Calculated properties

CaSO₄(010)/cubic C(100) junction by r2SCAN+rVV10 with HSE06 band edges → band offset VBM(CaSO₄) − VBM(C) -1.87 eV, band offset CBM(CaSO₄) − CBM(C) 1.04 eV
Fm-3m Rh2P(110) on Fm-3m NaCl(110), fit 3 by r2SCAN+rVV10 with HSE06 band edges (remark: this method failed a lab check: a barrier's change between two metals on one substrate) → φBn 2.33 eV, φBp 4.36 eV
P4/nmm BiOI(001) on R-3m NaInS2(10-14) by r2SCAN+rVV10 → separation work 0.310 J m-2, minimum distance across the interface d_min 3.29 Å, interface dipole potential step ΔV -0.372 eV
PtRu in contact with a-ZrO₂ by r2SCAN (remark: a learned potential made the glass) → vacuum WF of the gate electrode with the dielectric removed 4.95 eV, unrelaxed work of separation 1.80 J m-2
Fm-3m NaBr(100) on P-43m Cu3TaTe4(100) by r2SCAN+rVV10 with HSE06 band edges → band offset VBM(NaBr) − VBM(Cu₃TaTe₄) -2.43 eV, band offset CBM(NaBr) − CBM(Cu₃TaTe₄) 1.27 eV
KAgO(101) contacted by Ti(0001) by r2SCAN+rVV10 with HSE06 band edges (remark: this method failed a lab check: a barrier's change between two metals on one substrate) → φBn 0.761 eV, φBp 2.20 eV
(001)-oriented Tc₄N surface [P2/m] by r2SCAN → γ_surf 2.22 J m-2
interface of Zn₀.₆₂₅Cd₀.₃₇₅Se with MgSe (substrate: Zn₀.₆₂₅Cd₀.₃₇₅Se(001)) by HSE06 + spin-orbit coupling → band offset CBM(MgSe) − CBM(Zn₀.₆₂₅Cd₀.₃₇₅Se) 0.808 eV, band offset VBM(Zn₀.₆₂₅Cd₀.₃₇₅Se) − VBM(MgSe) 0.876 eV, computed Eg(Zn₀.₆₂₅Cd₀.₃₇₅Se) 1.85 eV, computed Eg(MgSe) 3.54 eV
V4ZnAl [P4/mmm], partner: MgO(001), face: (0 0 1) by r2SCAN+rVV10 → r2SCAN+rVV10 work of adhesion to MgO(001) 2.78 J m-2
Na on AlSb(001) by r2SCAN → interface energy E_int -0.868 J m-2
ML ZrNCl/TiS₂ by r2SCAN+rVV10 with HSE06 band edges (remark: this method failed a lab check: a barrier's change between two contacts, against spectra) → φBn 1.42 eV, φBp 1.46 eV
Sr(0001) on top of WB₂(0001), coincidence cell 2 by r2SCAN+rVV10 → separation work 2.77 J m-2, minimum distance across the interface d_min 2.66 Å, Φ(Sr) − Φ(WB₂) -3.45 eV
Ca₂Sn(001)/SrO(100) junction by r2SCAN+rVV10 with HSE06 band edges → band offset VBM(Ca₂Sn) − VBM(SrO) 4.26 eV, band offset CBM(Ca₂Sn) − CBM(SrO) -0.140 eV
interface of In₀.₃₇₅Ga₀.₆₂₅As with In₀.₆₈₇₅Ga₀.₃₁₂₅P (substrate: In₀.₂₅Ga₀.₇₅As(001)) by HSE06 + spin-orbit coupling → band offset CBM(In₀.₆₈₇₅Ga₀.₃₁₂₅P) − CBM(In₀.₃₇₅Ga₀.₆₂₅As) 0.346 eV, band offset VBM(In₀.₃₇₅Ga₀.₆₂₅As) − VBM(In₀.₆₈₇₅Ga₀.₃₁₂₅P) 0.487 eV, computed Eg(In₀.₃₇₅Ga₀.₆₂₅As) 0.770 eV, computed Eg(In₀.₆₈₇₅Ga₀.₃₁₂₅P) 1.60 eV
WN(101̄2) on top of SrTiO₃(100) by r2SCAN+rVV10 → minimum distance across the interface d_min 1.95 Å, interface dipole potential step ΔV 0.347 eV
Fm-3m Co2FeAl(100) on Cmcm Sr3Sn2O7(100) by r2SCAN+rVV10 (remark: this method failed a lab check: work of separation) → separation work 1.25 J m-2
Bi-doped Ni at 600 K by r2SCAN → free energy change per solute atom on segregation from the bulk to grain boundaries -1.13 eV, segregation energy at the most favourable site -1.53 eV, solute-induced volume change ΔV per solute atom 12.6 Å3
ML WSi₂N₄/Cu(111) by r2SCAN+rVV10 → unrelaxed work of separation W_sep 0.429 J m-2, out-of-plane spacing between the 2D layer and the electrode 3.20 Å, contact work function 4.95 eV, vacuum level change (sheet-covered minus bare surface) -0.842 eV
interface of Si with Ge₀.₉₃₇₅Sn₀.₀₆₂₅ (substrate: Si₀.₈₄Ge₀.₁₆(110)) by HSE06 + spin-orbit coupling (remark: a layer has next to no gap) → band offset CBM(Ge₀.₉₃₇₅Sn₀.₀₆₂₅) − CBM(Si) 0.0703 eV, band offset VBM(Si) − VBM(Ge₀.₉₃₇₅Sn₀.₀₆₂₅) -1.13 eV, computed Eg(Si) 1.08 eV, computed Eg(Ge₀.₉₃₇₅Sn₀.₀₆₂₅) 0.0207 eV
InGaO₃(112̄0) on top of Zn₂SnO₄(001) [spinel (100)] by r2SCAN+rVV10 → separation work 1.86 J m-2, minimum distance across the interface d_min 2.01 Å, interface dipole potential step ΔV -0.330 eV
Cmcm NiB(010) on Fm-3m MgO(100), fit 2 by r2SCAN+rVV10 (remark: this method failed a lab check: work of separation) → separation work 0.641 J m-2
4H SiC(112̄0) contacted by TiAl₃(112) by r2SCAN+rVV10 with HSE06 band edges (remark: this method failed a lab check: a barrier's change between two metals on one substrate) → φBn 1.64 eV, φBp 1.50 eV
GaTi₄C₅ [P3m1], partner: Ru(0001), face: (0 0 1) by r2SCAN+rVV10 → work of adhesion to Ru(0001) (r2SCAN+rVV10) 4.23 J m-2, adhesion-to-cohesion ratio for contact with ruthenium (0001) at the r²SCAN-rVV10 level 0.66
LiF(100)/RbPrSe₂(101̄1) junction by r2SCAN+rVV10 with HSE06 band edges (remark: 4f levels left out) → band offset VBM(LiF) − VBM(RbPrSe₂) -4.21 eV, band offset CBM(LiF) − CBM(RbPrSe₂) 5.12 eV